When an ordered monolayer of the thiol C12H26S (R-SH → RS* + ½ H2, R = dodecyl) on clean Rh(111) single-crystal surface is calculated with r2SCAN+rVV10 on rev-vdW-DF2 geometries (remark: this kind of calculation missed its lab check), the grafting density giving the lowest per-molecule energy (of 4.02, 4.6 and 5.36) is 4.02 molecules/nm².

We ran optB88-vdW on rev-vdW-DF2 geometries on an ordered monolayer of the phosphonic acid C12H11O3P (R-PO(OH)2 → RPO3H* + ½ H2, R = biphenyl-4-yl) on pristine TiN(100) (remark: this kind of calculation missed its lab check) and found that its grafting density giving the lowest per-molecule energy (of 3.2, 3.74 and 4.48) is 3.74 molecules/nm².

We ran optB88-vdW on rev-vdW-DF2 geometries on an ordered monolayer of the amine C8H19N (R-NH2 → RNH2*, R = octyl) on clean Mo(110) single-crystal surface (remark: this kind of calculation missed its lab check) and found that its grafting density giving the lowest per-molecule energy (of 3.58, 4.09 and 4.77) is 3.58 molecules/nm².

When an ordered monolayer of the carboxylic acid C12H24O3 (R-COOH → RCOO* + H*, R = 11-hydroxyundecyl, H* on a surface anion) on bare α-Al₂O₃(0001) slab is calculated with r2SCAN+rVV10 on rev-vdW-DF2 geometries (remark: this kind of calculation missed its lab check), the grafting density giving the lowest per-molecule energy (of 2.56, 3.41 and 5.11) is 3.41 molecules/nm².

When an ordered monolayer of the carboxylic acid C3H6O2 (R-COOH → RCOO* + H*, R = ethyl, H* on a surface anion) on pristine (-111) facet of monoclinic-phase ZrO₂ is calculated with r2SCAN+rVV10 on rev-vdW-DF2 geometries (remark: this kind of calculation missed its lab check), the preferred areal density based on per-molecule energy (2.25 versus 4.51) is 2.25 molecules/nm².

We ran rev-vdW-DF2 on an ordered monolayer of the alkyne C14H26 (R-C≡CH → RCC* + ½ H2, R = dodecyl) on clean Ru(0001) single-crystal surface (remark: this kind of calculation missed its lab check) and found that its grafting density giving the lowest per-molecule energy (of 3.97, 4.54 and 5.29) is 3.97 molecules/nm².

We ran rev-vdW-DF2 on an ordered monolayer of the carboxylic acid C5H10O2 (R-COOH → RCOO* + ½ H2, R = butyl) on bare Co(0001) (remark: this kind of calculation missed its lab check) and found that its grafting density giving the lowest per-molecule energy (of 3.81, 4.76 and 5.44) is 4.76 molecules/nm².

We ran BEEF-vdW on rev-vdW-DF2 geometries on an ordered monolayer of the carboxylic acid C13H26O2 (R-COOH → RCOO* + ½ H2, R = dodecyl) on clean Au(111) single-crystal surface (remark: this kind of calculation missed its lab check; without the herringbone reconstruction) and found that its grafting density giving the lowest per-molecule energy (of 3.92, 4.58 and 5.49) is 4.58 molecules/nm².

When an ordered monolayer of the carboxylic acid C9H18O2 (R-COOH → RCOO* + ½ H2, R = octyl) on clean Cu(111) single-crystal surface is calculated with r2SCAN+rVV10 on rev-vdW-DF2 geometries (remark: this kind of calculation missed its lab check), the grafting density giving the lowest per-molecule energy (of 3.64, 4.55 and 5.21) is 4.55 molecules/nm².

We ran BEEF-vdW on rev-vdW-DF2 geometries on an ordered monolayer of the phosphonic acid C6H6F9O3P (R-PO(OH)2 → RPO3H* + H*, R = 1H,1H,2H,2H-perfluorohexyl, H* on a surface anion) on pristine (-111) facet of monoclinic-phase HfO₂ (remark: this kind of calculation missed its lab check; at one density or more, protons moved, so the layer isn't quite the equation's product) and found that its preferred areal density based on per-molecule energy (2.29 versus 3.44) is 2.29 molecules/nm².

We ran r2SCAN+rVV10 on rev-vdW-DF2 geometries on an ordered monolayer of the amine C6H7N (R-NH2 → RNH2*, R = phenyl) on bare anatase TiO2(101) (remark: this kind of calculation missed its lab check) and found that its grafting density giving the lowest per-molecule energy (of 2.58, 3.45 and 5.17) is 2.58 molecules/nm².

We ran BEEF-vdW on rev-vdW-DF2 geometries on an ordered monolayer of the phosphonic acid C11H25O4P (R-PO(OH)2 → RPO3H* + ½ H2, R = 11-hydroxyundecyl) on bare W(110) (remark: this kind of calculation missed its lab check) and found that its grafting density giving the lowest per-molecule energy (of 3.54, 4.04 and 4.72) is 4.72 molecules/nm².